Simulation summary

- CdScRhPt (F-43m): r2SCAN V/N 17 Å^3/atom
- SrMg2Ir4Si4 (I-42m), at 5 GPa: MS0 V/N 17 Å^3/atom